DFT results

crystal	space group	case	expt.	theory	calculated band-gap energy [eV]
Ta2MoN3	P-6m2	(11-20) surface, 8.7 Å film	-	GGA-PBEsol	0.0
MoO3	P4/nmm, tetragonal	-	MoO3 (Pnma): band gap = 2.9 eV	HSE	0.8